Computed values

Compound; Space group; System; Theory; Minimum optical phonon frequency ω_min at the Γ point (imaginary modes negative) [cm-1]
InGaZnO4; R3m; +2.4% isotropic strain within the (0001) plane; PET-OMat-S (machine-learned potential); 87.81